Relaxed structures from a DFT study of a Si vacancy near the interface of SiO2 on 4H-SiC(1-100)

They can include metastable forms and reference structures, such as a clean host or a free molecule. Learned potentials proposed many of the starting structures, and made any amorphous part.

A periodic cell (C80H4O69Si111, charge +1, net moment 1 μB), relaxed in r2SCAN:
264
Lattice="12.3112 0 0 0 10.0772 0 -0.1149 0.7693 25.09" pbc="T T T"
C 4.614 7.182 0.144
Si 7.62 5.135 0.167
Si 4.525 5.273 0.159
C 7.782 7.043 0.174
C 1.5 7.187 0.231
H 3.053 10.037 0.173
Si 10.744 5.105 0.329
Si 1.487 5.295 0.303
C 10.768 7.019 0.323
C 6.071 4.582 1.046
Si 6.081 2.692 1.131
Si 3.028 2.786 1.116
C 9.156 4.536 1.121
Si 3.067 7.768 1.133
Si 6.171 7.753 1.07
C 6.059 9.595 1.094
C 9.375 9.557 1.072
Si 9.202 2.676 1.221
Si 12.302 2.652 1.154
C 12.304 4.545 1.168
C 3.037 4.679 1.181
Si 9.195 7.743 1.224
Si 12.299 7.776 1.184
C 3.051 9.635 1.195
C 12.249 9.646 1.182
Si 1.511 0.207 2.048
Si 4.6 0.214 2.041
C 1.532 2.096 2.03
C 4.549 2.104 2.004
Si 10.739 0.197 2.117
C 10.753 2.082 2.074
C 7.63 2.282 2.071
Si 6.112 5.21 2.876
Si 9.185 5.2 2.919
Si 12.286 5.208 2.947
Si 3.049 5.255 2.945
C 3.06 7.144 2.916
C 6.153 7.108 2.853
C 9.219 7.097 2.947
C 12.288 7.109 2.934
Si 1.516 2.716 3.82
Si 4.571 2.719 3.799
Si 10.749 2.712 3.84
C 1.514 4.605 3.838
C 4.587 4.606 3.804
C 7.647 4.604 3.809
C 10.734 4.596 3.814
Si 7.664 7.723 3.796
Si 10.756 7.737 3.844
Si 1.519 7.754 3.826
Si 4.606 7.757 3.788
C 1.505 9.642 3.82
C 4.593 9.645 3.808
Si 7.653 2.704 3.853
C 10.749 9.624 3.855
C 7.672 9.574 3.976
Si -0.021 0.193 4.731
Si 3.048 0.193 4.707
Si 6.111 0.208 4.694
Si 9.224 0.204 4.725
C 3.046 2.088 4.7
C 6.109 2.09 4.695
C 9.209 2.089 4.721
C 12.286 2.089 4.712
Si 1.507 5.233 5.619
Si 4.59 5.233 5.587
Si 7.661 5.23 5.595
Si 10.739 5.231 5.602
C 1.513 7.128 5.605
C 4.601 7.13 5.57
C 7.672 7.124 5.589
C 10.75 7.122 5.608
Si 3.043 2.713 6.477
Si 6.123 2.711 6.469
Si 9.212 2.713 6.502
Si 12.279 2.715 6.492
C 3.053 4.603 6.494
C 6.12 4.599 6.467
C 9.207 4.602 6.484
C 12.27 4.604 6.498
Si -0.028 7.749 6.509
Si 3.06 7.749 6.487
Si 6.134 7.753 6.475
Si 9.211 7.752 6.493
C -0.027 9.637 6.499
C 3.047 9.638 6.48
C 6.134 9.64 6.477
C 9.216 9.64 6.502
C 4.587 2.085 7.332
C 1.498 2.087 7.362
C 7.665 2.088 7.356
C 10.753 2.096 7.401
Si 1.508 10.27 7.384
Si 4.587 10.269 7.36
Si 7.673 10.272 7.374
Si 10.756 10.276 7.403
Si 6.122 5.231 8.241
C 6.145 7.124 8.242
Si 3.054 5.23 8.287
Si 9.209 5.236 8.271
Si 12.263 5.233 8.289
C -0.037 7.126 8.289
C 3.062 7.124 8.269
C 9.212 7.129 8.267
Si 1.488 2.705 9.137
Si 4.592 2.712 9.09
Si 7.664 2.715 9.131
C 7.656 4.602 9.101
Si 4.622 7.738 9.147
C 4.598 9.622 9.123
C 7.681 9.641 9.144
Si 10.752 2.721 9.196
C 1.49 4.595 9.153
C 4.608 4.601 9.17
C 10.728 4.612 9.214
Si 1.514 7.749 9.161
Si 7.676 7.755 9.155
Si 10.732 7.755 9.19
C 1.502 9.636 9.159
C 10.757 9.644 9.178
C 3.053 2.054 9.92
C 6.11 2.077 9.965
C 9.196 2.086 10.027
Si 3.061 10.234 10.017
Si 6.13 10.27 10.002
C -0.015 2.104 10.115
Si -0.022 10.278 10.093
Si 9.216 10.28 10.054
Si 1.484 5.241 10.926
Si 7.647 5.242 10.853
C 1.519 7.132 10.936
C 4.664 7.119 10.931
C 7.681 7.14 10.937
Si 4.647 5.226 10.989
Si 10.719 5.264 11.027
C 10.712 7.157 10.996
Si 3.036 2.705 11.622
Si 6.066 2.682 11.722
Si 9.21 2.691 11.803
C 3.034 4.593 11.751
C 9.12 4.568 11.782
Si 3.111 7.703 11.783
Si -0.03 7.77 11.817
Si 6.173 7.806 11.835
C 3.075 9.574 11.798
C 6.138 9.68 11.767
C 9.22 9.699 11.842
Si -0.015 2.76 11.937
C 6.207 4.555 11.863
C -0.045 4.655 11.933
Si 9.175 7.822 11.881
C -0.02 9.632 11.887
C 4.515 2.094 12.598
C 7.603 2.12 12.64
C 1.611 2.053 12.658
C 10.734 2.092 12.724
Si 1.568 10.225 12.698
Si 4.592 10.28 12.661
Si 7.648 10.331 12.683
Si 10.761 10.296 12.8
O 8.697 4.948 13.154
O 3.283 6.931 13.236
O 12.238 7.11 13.318
Si 7.153 4.454 13.532
Si 2.99 5.34 13.462
O 6.381 7.492 13.461
O 8.973 7.562 13.51
Si 0.079 5.512 13.623
H 10.664 2.483 13.75
O 7.308 2.839 13.89
O 2.121 2.526 13.957
Si 3.766 2.776 14.137
H 4.628 9.82 14.064
O 1.561 5.252 14.202
O 1.723 9.713 14.225
O 7.607 9.716 14.195
O 4.005 4.405 14.333
Si 7.653 8.085 14.341
O 10.818 9.825 14.369
O 11.372 5.088 14.799
O 6.645 5.126 14.874
O 4.2 2.072 15.497
O 2.789 7.736 15.748
Si 1.756 8.994 15.671
O 7.644 7.799 15.932
Si 11.183 9.403 15.897
O 0.231 8.512 15.963
Si 11.326 4.681 16.365
Si 6.103 5.16 16.394
O 11.012 3.093 16.451
O 5.071 6.409 16.466
O 9.95 8.663 16.602
O 11.508 0.608 16.808
Si 3.982 7.525 16.84
O 2.272 10.096 16.756
Si 4.193 2.836 16.928
O 5.483 3.781 16.968
O 2.95 3.859 17.09
O 0.443 4.931 17.127
O 10.117 5.453 17.089
O 4.617 9.024 17.108
Si 8.501 8.34 17.238
O 7.413 5.265 17.286
Si 11.691 2.032 17.468
O 0.929 2.424 17.716
Si 3.578 10.149 17.73
Si 1.525 3.929 17.828
O 4.163 1.572 17.947
Si 8.797 5.532 18.019
O 7.768 9.631 17.952
O 3.246 7.098 18.228
O 8.672 7.141 18.354
O 11.022 2.145 18.93
O 8.9 4.365 19.164
O 3.172 9.592 19.202
O 1.794 4.343 19.367
Si 8.014 10.199 19.481
Si 3.325 8.014 19.563
O 9.588 9.786 19.612
O 7.886 1.779 19.768
O 4.804 7.776 20.165
Si 8.559 3.233 20.306
O 11.691 8.149 20.346
Si 11.276 2.158 20.529
O 2.085 7.601 20.491
O 7.019 9.309 20.466
Si 10.677 9.374 20.725
Si 1.197 4.336 20.864
O 0.192 3.08 21.02
O 11.539 10.714 21.042
O 9.895 2.773 21.108
O 0.381 5.733 21.078
Si 0.607 7.339 21.073
Si 6.112 8.067 21.056
O 6.934 6.67 21.231
O 7.767 4.155 21.429
O 2.433 4.137 21.933
O 9.684 8.972 21.941
Si 7.784 5.622 22.138
O 9.232 6.402 22.343
O 5.527 8.347 22.538
O 0.605 7.907 22.582
Si 9.366 7.869 23.029
O 2.954 8.963 23.107
Si 2.74 4.501 23.474
Si 1.422 8.798 23.631
Si 4.494 8.933 23.606
O 4.093 5.411 23.743
O 7.304 5.452 23.696
O 0.792 10.315 23.683
O 7.662 0.892 23.844
O 4.983 10.501 23.75
O 10.513 0.866 23.862
O 1.459 5.422 23.898
O 8.022 8.25 23.917
H 10.688 5.46 24.009
O 10.636 8.107 24.046
Si 11.999 1.047 24.548
Si 6.204 1.129 24.556
Si 9.083 1.204 24.567
O 2.855 3.26 24.562
O 5.98 2.732 24.743
O -0.094 2.666 24.761
O 9.093 2.815 24.81

A periodic cell (C80H4O69Si111, charge -1, net moment 1 μB), relaxed in r2SCAN:
264
Lattice="12.3112 0 0 0 10.0772 0 -0.1149 0.7693 25.09" pbc="T T T"
Si 7.627 5.157 0.194
Si 4.537 5.286 0.174
C 7.766 7.059 0.204
C 1.503 7.187 0.239
C 4.614 7.194 0.153
H 3.055 10.037 0.186
Si 10.758 5.128 0.346
Si 1.487 5.296 0.316
C 10.76 7.016 0.363
C 6.07 4.583 1.049
Si 6.103 2.682 1.141
Si 3.036 2.782 1.13
C 9.165 4.537 1.125
Si 3.072 7.772 1.133
Si 6.184 7.784 1.07
C 6.085 9.621 1.107
C 9.368 9.569 1.056
Si 12.3 2.649 1.166
Si 9.18 2.675 1.23
C -0.001 4.535 1.177
C 3.04 4.678 1.183
Si 9.218 7.74 1.196
Si 12.288 7.764 1.18
C 3.053 9.636 1.209
C 12.248 9.643 1.189
Si 1.51 0.198 2.043
Si 4.627 0.208 2.033
C 1.533 2.09 2.036
C 4.552 2.105 2.008
Si 10.722 0.189 2.103
C 10.749 2.079 2.076
C 7.625 2.233 2.063
Si 6.12 5.218 2.875
Si 9.178 5.21 2.916
Si 12.285 5.204 2.948
Si 3.053 5.255 2.947
C 3.06 7.142 2.921
C 6.152 7.114 2.858
C 9.212 7.105 2.947
C 12.29 7.105 2.941
Si 1.517 2.709 3.818
Si 4.579 2.711 3.796
Si 7.65 2.686 3.82
Si 10.739 2.704 3.834
C 1.516 4.6 3.843
C 4.589 4.603 3.807
C 7.648 4.597 3.813
C 10.732 4.593 3.817
Si 10.745 7.737 3.83
Si 1.518 7.752 3.82
Si 4.614 7.76 3.78
Si 7.666 7.771 3.791
C 1.503 9.639 3.825
C 4.595 9.644 3.812
C 7.668 9.596 3.94
C 10.741 9.623 3.855
Si 3.055 0.187 4.697
Si 6.145 0.191 4.676
Si 9.186 0.187 4.702
Si 12.279 0.187 4.719
C 3.047 2.084 4.703
C 6.11 2.085 4.697
C 9.204 2.084 4.721
C 12.284 2.085 4.713
Si 1.508 5.23 5.614
Si 4.593 5.232 5.58
Si 7.66 5.233 5.583
Si 10.736 5.229 5.593
C 1.513 7.125 5.609
C 4.6 7.128 5.574
C 7.67 7.118 5.591
C 10.747 7.119 5.609
Si 3.045 2.708 6.47
Si 6.124 2.705 6.455
Si 9.209 2.707 6.486
Si 12.276 2.71 6.483
C 3.054 4.6 6.497
C 6.12 4.594 6.469
C 9.206 4.597 6.486
C 12.269 4.6 6.499
Si 3.062 7.747 6.478
Si 12.279 7.747 6.498
Si 6.14 7.756 6.466
Si 9.204 7.754 6.482
C -0.03 9.634 6.5
C 3.046 9.635 6.484
C 6.123 9.64 6.486
C 9.221 9.64 6.506
C 4.587 2.082 7.334
C 1.497 2.084 7.363
C 7.664 2.083 7.357
C 10.751 2.092 7.402
Si 1.507 10.265 7.373
Si 4.59 10.263 7.353
Si 7.671 10.264 7.361
Si 10.749 10.27 7.393
Si 6.123 5.229 8.23
C 6.144 7.121 8.246
Si 3.055 5.227 8.28
Si 9.208 5.233 8.259
Si 12.261 5.229 8.28
C -0.038 7.123 8.29
C 3.061 7.121 8.273
C 9.211 7.126 8.269
Si 1.487 2.701 9.128
Si 4.593 2.708 9.08
Si 7.663 2.71 9.119
C 7.655 4.598 9.101
Si 4.623 7.736 9.141
Si 7.675 7.752 9.148
C 4.593 9.62 9.129
C 7.68 9.637 9.147
Si 10.75 2.717 9.185
C 1.489 4.592 9.154
C 4.608 4.597 9.172
C 10.727 4.609 9.215
Si 1.513 7.747 9.153
Si 10.729 7.753 9.182
C 1.5 9.633 9.16
C 10.758 9.642 9.182
C 3.051 2.051 9.92
C 6.109 2.073 9.964
C 9.195 2.083 10.026
Si 3.059 10.23 10.01
Si 6.129 10.266 9.994
Si 9.215 10.276 10.046
C -0.015 2.101 10.115
Si -0.024 10.274 10.086
Si 7.647 5.238 10.845
Si 1.483 5.238 10.918
C 1.518 7.129 10.937
C 4.663 7.116 10.934
C 7.68 7.136 10.941
Si 4.647 5.223 10.981
Si 10.718 5.261 11.018
C 10.712 7.154 10.998
Si 3.035 2.702 11.614
Si 6.067 2.678 11.714
Si 9.208 2.688 11.795
C 3.033 4.59 11.75
C 9.121 4.565 11.779
Si 3.11 7.7 11.778
Si -0.031 7.766 11.813
Si 6.173 7.803 11.833
C 3.072 9.571 11.801
C 6.137 9.678 11.768
C 9.22 9.696 11.843
Si -0.017 2.757 11.929
C 6.206 4.552 11.863
C -0.046 4.652 11.933
Si 9.175 7.819 11.877
C -0.02 9.629 11.889
C 4.515 2.092 12.596
C 7.603 2.118 12.636
C 1.61 2.052 12.653
C 10.733 2.09 12.721
Si 1.566 10.224 12.691
Si 4.591 10.278 12.656
Si 7.647 10.33 12.677
Si 10.759 10.294 12.793
O 8.698 4.945 13.155
O 3.279 6.928 13.237
O 12.24 7.108 13.319
Si 7.154 4.449 13.523
Si 2.988 5.336 13.454
O 6.381 7.496 13.466
O 8.974 7.564 13.514
Si 0.08 5.508 13.616
H 10.663 2.481 13.746
O 7.308 2.837 13.892
O 2.12 2.523 13.957
Si 3.764 2.776 14.127
H 4.625 9.823 14.062
O 1.561 5.248 14.202
O 1.717 9.723 14.227
O 7.609 9.721 14.196
O 4.002 4.404 14.332
Si 7.654 8.091 14.339
O 10.818 9.83 14.371
O 11.38 5.091 14.806
O 6.652 5.123 14.871
O 4.196 2.078 15.495
O 2.79 7.744 15.743
Si 1.756 9.001 15.667
O 7.649 7.81 15.935
Si 11.184 9.41 15.896
O 0.232 8.517 15.966
Si 11.329 4.683 16.369
Si 6.106 5.164 16.387
O 11.018 3.094 16.456
O 5.073 6.415 16.454
O 9.954 8.671 16.607
O 11.515 0.614 16.807
Si 3.985 7.531 16.832
O 2.274 10.099 16.757
Si 4.19 2.842 16.922
O 5.48 3.788 16.963
O 2.949 3.866 17.092
O 0.441 4.933 17.142
O 10.113 5.451 17.086
O 4.621 9.033 17.094
Si 8.503 8.349 17.245
O 7.41 5.274 17.287
Si 11.696 2.035 17.475
O 0.936 2.426 17.715
Si 3.582 10.152 17.727
Si 1.528 3.932 17.842
O 4.163 1.577 17.941
Si 8.795 5.532 18.025
O 7.774 9.637 17.963
O 3.251 7.105 18.217
O 8.677 7.143 18.352
O 11.032 2.15 18.935
O 8.898 4.359 19.157
O 3.183 9.593 19.196
O 1.808 4.34 19.377
Si 8.022 10.199 19.504
Si 3.338 8.012 19.563
O 9.598 9.788 19.614
O 7.893 1.783 19.782
O 4.827 7.775 20.132
Si 8.561 3.244 20.327
O 11.7 8.155 20.348
Si 11.284 2.159 20.539
O 2.091 7.596 20.473
O 7.018 9.31 20.471
Si 10.676 9.371 20.746
Si 1.209 4.342 20.882
O 0.203 3.082 21.014
O 11.547 10.714 21.034
O 9.907 2.785 21.107
O 0.389 5.738 21.067
Si 0.616 7.346 21.083
Si 6.112 8.062 21.073
O 6.934 6.667 21.23
O 7.781 4.177 21.434
O 2.441 4.146 21.944
O 9.673 8.975 21.939
Si 7.801 5.646 22.167
O 9.241 6.428 22.338
O 5.482 8.328 22.525
O 0.632 7.912 22.578
Si 9.373 7.891 23.071
O 2.951 8.982 23.115
Si 2.747 4.51 23.499
Si 4.492 8.947 23.627
O 4.097 5.42 23.749
O 7.314 5.464 23.71
Si 1.424 8.805 23.655
O 0.781 10.315 23.683
O 5.006 10.504 23.717
O 7.662 0.914 23.84
O 10.516 0.905 23.838
O 1.46 5.426 23.902
O 7.994 8.234 23.897
H 10.706 5.472 24.027
O 10.655 8.12 24.039
Si 11.987 1.047 24.56
Si 6.205 1.13 24.579
Si 9.084 1.213 24.58
O 2.857 3.261 24.568
O 5.963 2.74 24.739
O -0.081 2.665 24.77
O 9.102 2.831 24.808

A periodic cell (C80H4O69Si111, net moment 2 μB), relaxed in r2SCAN:
264
Lattice="12.3112 0 0 0 10.0772 0 -0.1149 0.7693 25.09" pbc="T T T"
C 4.603 7.191 0.143
Si 7.626 5.158 0.18
Si 4.526 5.282 0.163
C 7.762 7.059 0.197
C 1.493 7.189 0.237
H 3.044 10.038 0.176
Si 10.758 5.144 0.342
Si 1.484 5.298 0.311
C 10.75 7.039 0.361
C 6.07 4.588 1.044
Si 6.083 2.697 1.121
Si 3.028 2.786 1.121
C 9.165 4.55 1.121
Si 3.062 7.769 1.127
Si 6.172 7.758 1.052
C 6.052 9.601 1.065
C 9.307 9.594 1.099
Si 9.204 2.698 1.213
Si 12.3 2.654 1.159
C -0.005 4.542 1.174
C 3.037 4.68 1.181
Si 9.199 7.744 1.206
Si 12.284 7.769 1.183
C 3.045 9.636 1.199
C 12.233 9.645 1.194
Si 1.502 0.202 2.046
Si 4.606 0.213 2.031
C 1.531 2.093 2.033
C 4.551 2.106 2.002
Si 10.715 0.199 2.116
C 10.749 2.086 2.074
C 7.633 2.289 2.053
Si 6.116 5.216 2.872
Si 9.187 5.207 2.915
Si 12.288 5.206 2.949
Si 3.051 5.255 2.945
C 3.061 7.144 2.916
C 6.154 7.114 2.851
C 9.217 7.101 2.95
C 12.291 7.107 2.942
Si 1.518 2.713 3.818
Si 4.576 2.716 3.795
Si 7.657 2.698 3.841
Si 10.746 2.709 3.837
C 1.517 4.602 3.841
C 4.59 4.604 3.804
C 7.65 4.6 3.808
C 10.735 4.594 3.818
Si 7.671 7.724 3.802
Si 10.753 7.734 3.838
Si 1.52 7.752 3.823
Si 4.612 7.756 3.78
C 1.506 9.64 3.823
C 4.599 9.644 3.804
C 10.747 9.623 3.86
C 7.684 9.556 4.013
Si -0.022 0.189 4.727
Si 3.053 0.189 4.7
Si 6.123 0.198 4.694
Si 9.222 0.189 4.737
C 3.049 2.085 4.7
C 6.113 2.084 4.692
C 9.209 2.082 4.721
C 12.287 2.086 4.713
Si 1.51 5.23 5.617
Si 4.594 5.23 5.583
Si 7.664 5.224 5.593
Si 10.741 5.228 5.599
C 1.516 7.125 5.608
C 4.604 7.127 5.57
C 7.674 7.112 5.597
C 10.751 7.119 5.611
Si -0.031 2.711 6.488
Si 3.046 2.709 6.473
Si 6.126 2.704 6.463
Si 9.214 2.706 6.497
C 3.057 4.6 6.496
C 6.122 4.591 6.468
C 9.21 4.595 6.487
C 12.273 4.6 6.5
Si -0.026 7.746 6.505
Si 3.064 7.745 6.482
Si 6.139 7.748 6.473
Si 9.212 7.747 6.493
C -0.024 9.634 6.502
C 3.051 9.634 6.48
C 6.134 9.636 6.484
C 9.225 9.635 6.518
C 4.59 2.08 7.332
C 1.501 2.083 7.362
C 7.667 2.082 7.357
C 10.756 2.091 7.402
Si 1.512 10.265 7.379
Si 4.591 10.263 7.358
Si 7.676 10.265 7.374
Si 10.76 10.269 7.406
Si 6.125 5.226 8.237
C 6.147 7.119 8.246
Si 3.057 5.226 8.284
Si 9.212 5.23 8.268
Si 12.265 5.229 8.286
C -0.034 7.122 8.291
C 3.065 7.12 8.271
C 9.215 7.123 8.272
Si 1.491 2.7 9.133
Si 4.596 2.707 9.086
Si 7.666 2.709 9.127
C 7.658 4.597 9.102
Si 4.625 7.734 9.146
C 4.599 9.618 9.127
C 7.683 9.635 9.149
Si 10.755 2.716 9.193
C 1.493 4.591 9.154
C 4.611 4.596 9.171
C 10.731 4.608 9.216
Si 1.517 7.746 9.158
Si 7.678 7.75 9.155
Si 10.734 7.751 9.189
C 1.506 9.632 9.16
C 10.762 9.64 9.185
C 3.055 2.049 9.92
C 6.112 2.072 9.965
C 9.199 2.082 10.028
Si 3.064 10.229 10.015
Si 6.132 10.265 10
C -0.011 2.1 10.116
Si -0.019 10.273 10.092
Si 9.22 10.275 10.053
Si 1.487 5.237 10.924
Si 7.65 5.236 10.85
C 1.522 7.128 10.937
C 4.667 7.115 10.933
C 7.683 7.135 10.941
Si 4.65 5.221 10.986
Si 10.722 5.26 11.025
C 10.715 7.152 11
Si 3.039 2.7 11.619
Si 6.07 2.677 11.719
Si 9.212 2.687 11.802
C 3.036 4.589 11.752
C 9.124 4.564 11.781
Si 3.113 7.699 11.781
Si -0.026 7.766 11.817
Si 6.176 7.802 11.836
C 3.077 9.57 11.8
C 6.14 9.676 11.769
C 9.223 9.695 11.844
Si -0.012 2.756 11.935
C 6.209 4.551 11.863
C -0.042 4.652 11.935
Si 9.178 7.818 11.881
C -0.016 9.628 11.89
C 4.518 2.09 12.598
C 7.606 2.117 12.638
C 1.614 2.05 12.656
C 10.737 2.088 12.724
Si 1.571 10.223 12.696
Si 4.594 10.277 12.66
Si 7.651 10.329 12.681
Si 10.763 10.292 12.798
O 8.699 4.945 13.154
O 3.284 6.927 13.237
O 12.244 7.108 13.32
Si 7.155 4.449 13.528
Si 2.992 5.335 13.459
O 6.383 7.493 13.465
O 8.975 7.562 13.515
Si 0.083 5.509 13.622
H 10.667 2.48 13.749
O 7.309 2.836 13.892
O 2.125 2.522 13.958
Si 3.769 2.773 14.133
H 4.629 9.819 14.065
O 1.564 5.247 14.203
O 1.723 9.717 14.227
O 7.611 9.718 14.196
O 4.007 4.402 14.333
Si 7.656 8.088 14.342
O 10.821 9.823 14.37
O 11.379 5.092 14.805
O 6.647 5.125 14.87
O 4.204 2.073 15.497
O 2.793 7.74 15.744
Si 1.758 8.997 15.671
O 7.648 7.807 15.935
Si 11.186 9.407 15.898
O 0.234 8.515 15.967
Si 11.332 4.685 16.37
Si 6.109 5.161 16.39
O 11.017 3.098 16.457
O 5.076 6.411 16.463
O 9.953 8.67 16.608
O 11.515 0.615 16.803
Si 3.986 7.527 16.836
O 2.277 10.097 16.757
Si 4.197 2.837 16.925
O 5.487 3.783 16.966
O 2.955 3.861 17.091
O 0.45 4.933 17.133
O 10.124 5.458 17.095
O 4.622 9.027 17.102
Si 8.502 8.348 17.244
O 7.422 5.267 17.278
Si 11.696 2.035 17.472
O 0.935 2.426 17.716
Si 3.584 10.15 17.729
Si 1.532 3.93 17.834
O 4.169 1.573 17.945
Si 8.8 5.534 18.023
O 7.77 9.637 17.959
O 3.247 7.101 18.22
O 8.673 7.144 18.354
O 11.028 2.144 18.932
O 8.9 4.364 19.161
O 3.18 9.592 19.199
O 1.807 4.342 19.371
Si 8.017 10.203 19.495
Si 3.331 8.011 19.562
O 9.592 9.791 19.613
O 7.889 1.786 19.779
O 4.816 7.772 20.144
Si 8.561 3.244 20.32
O 11.693 8.156 20.345
Si 11.28 2.159 20.534
O 2.086 7.598 20.479
O 7.014 9.314 20.469
Si 10.673 9.374 20.738
Si 1.203 4.341 20.869
O 0.2 3.081 21.013
O 11.54 10.716 21.043
O 9.903 2.783 21.108
O 0.383 5.736 21.065
Si 0.608 7.343 21.073
Si 6.11 8.066 21.063
O 6.935 6.673 21.232
O 7.78 4.174 21.436
O 2.435 4.144 21.938
O 9.673 8.979 21.939
Si 7.798 5.643 22.156
O 9.238 6.426 22.349
O 5.492 8.336 22.527
O 0.615 7.905 22.577
Si 9.372 7.894 23.063
O 2.936 8.975 23.11
Si 2.74 4.507 23.485
Si 1.407 8.799 23.644
Si 4.477 8.941 23.607
O 4.093 5.414 23.746
O 7.309 5.463 23.706
O 0.766 10.312 23.687
O 4.973 10.51 23.708
O 7.649 0.915 23.827
O 10.49 0.877 23.88
O 1.457 5.426 23.901
O 8.001 8.25 23.906
H 10.704 5.492 24.023
O 10.652 8.124 24.042
Si 6.186 1.131 24.538
Si 11.977 1.044 24.564
Si 9.057 1.22 24.585
O 2.853 3.262 24.564
O 5.962 2.738 24.732
O -0.096 2.663 24.767
O 9.087 2.837 24.802
